ωB97M-V/SMD//B3LYP-D4 gives the aqueous cleavage of the Ga-O bond of Ga(OH)2(H2O)-OSi(OH)3 (a cluster model of a silicate of Ga) by H3PO4 (3 further explicit waters, etchant at 1 mol/L, a path on which the metal first binds the new group) (remark: this method missed its lab check; the metal has fewer neighbors than in many solids, so may react far more easily than its film; the metal may hold too few waters; ωB97M-V's barriers on metals are below measured ones; forms with a further bridge, which can be much lower, were left out) a Δ‡G at 25 °C (greatest increase from the reactants or any preceding local minimum) of 30.6 kJ mol⁻¹ and a log10 of the pseudo-first-order Eyring rate constant per bond in s⁻¹ at 25 °C and 1 mol/L etchant of 7.4.
ωB97M-V/C-PCM//B3LYP-D4 gives the combined attack of HF and H$_3$O⁺ on a SiF$_3$-N(CH$_3$)SiH$_3$ cluster representing SiCN with Si–N bond rupture in aqueous medium (3 additional explicit water molecules, 1 M preassociated etchant, associative pathway) (remark: this method missed its lab check; rough, as its top isn't a saddle; ωB97M-V's Si-N barriers are far below those from measured etch rates) a ΔG‡(25 °C, largest rise from reactants or any earlier minimum, incl. off-path) of 62.8 kJ mol⁻¹ and a log10 of the per-bond transition state theory rate in s⁻¹ at 25 °C with 1 M preformed etchant complex of 1.8.
LC-ωPBE-D3(BJ)/SMD//B3LYP-D4 predicts that the Hf(OH)$_3$-NHHf(OH)$_3$ + HF$_2$⁻ reaction in water (Hf–N cleavage, cluster model of an oxidized Hf nitride surface) (3 additional explicit water molecules, 1 M etchant, pathway in which the metal first binds the incoming group) (remark: this method missed its lab check; rough, as its top isn't a saddle; the metal has fewer neighbors than in many solids, so may react far more easily than its film; the metal may hold too few waters; ωB97M-V's barriers on metals are below measured ones; forms with a further bridge, which can be much lower, were left out) has a Δ‡G at 25 °C (greatest increase from the reactants or any preceding local minimum) of 70.3 kJ mol⁻¹ and a log10 of the pseudo-first-order Eyring rate constant per bond in s⁻¹ at 25 °C and 1 mol/L etchant of 0.5.
LC-ωPBE-D3(BJ)/SMD//B3LYP-D4 gives the aqueous hydrolysis of the silicon model compound SiH(SiH$_3$)$_2$-SiH$_3$ at the Si-Si bond (in pure water, 6 extra waters treated explicitly, associative pathway other than the most favorable one found) (remark: this method missed its lab check) a Δ‡G at 25 °C (greatest increase from the reactants or any preceding local minimum) of 151.1 kJ mol⁻¹.
ωB97M-V/SMD//B3LYP-D4 predicts that the aqueous cleavage of the Si-N bond of Si(NHSiH3)2(NH2)-NHSiH3 (a cluster model of silicon nitride) by H3PO4 with H3O⁺ (3 further explicit waters, etchant at 1 mol/L, its parts already together, an alternative to the lowest path found, associative path) (remark: this method missed its lab check; rough, as a constrained structure stands in for a saddle; ωB97M-V's Si-N barriers are far below those from measured etch rates) has a Δ‡G at 25 °C (greatest increase from the reactants or any preceding local minimum) of 50.0 kJ mol⁻¹.
r²SCAN-D4/SMD//B3LYP-D4 predicts that the aqueous cleavage of the Sc-O bond of ScF2(H2O)-OSc(OH)2(H2O) (a cluster model of Sc2O3) by HF2⁻ (3 further explicit waters, etchant at 1 mol/L, a path on which the metal first binds the new group) (remark: this method missed its lab check; the metal has fewer neighbors than in many solids, so may react far more easily than its film; the metal may hold too few waters; ωB97M-V's barriers on metals are below measured ones; forms with a further bridge, which can be much lower, were left out) has a Δ‡G at 25 °C (greatest increase from the reactants or any preceding local minimum) of 32.8 kJ mol⁻¹ and a log10 of the pseudo-first-order Eyring rate constant per bond in s⁻¹ at 25 °C and 1 mol/L etchant of 7.1.
ωB97M-V/C-PCM//B3LYP-D4 gives aqueous-phase Si–C bond cleavage by H2O in a Si(OH)$_3$-CH$_3$ cluster model of low-k organosilicate glass (1 further explicit water, in pure water, an alternative to the lowest path found, dissociative path) (remark: this method missed its lab check; rough, as a constrained structure stands in for a saddle) a Δ‡G at 25 °C (greatest increase from the reactants or any preceding local minimum) of 232.2 kJ mol⁻¹.
PBE0-D3(BJ)/SMD//B3LYP-D4 gives reaction of Sn(OH)$_3$-OIn(OH)$_2$(H$_2$O) with H$_3$PO$_4$ in water breaking the Sn-O bond (cluster model of an In, Ga, Zn or Sn oxide such as IGZO or ITO) (3 further explicit waters, etchant at 1 mol/L, a second alternative to the lowest path found, a path on which the metal first binds the new group) (remark: this method missed its lab check; rough, as a constrained structure stands in for a saddle; the metal has fewer neighbors than in many solids, so may react far more easily than its film; the metal may hold too few waters; ωB97M-V's barriers on metals are below measured ones; forms with a further bridge, which can be much lower, were left out) a Δ‡G at 25 °C (greatest increase from the reactants or any preceding local minimum) of 58.7 kJ mol⁻¹.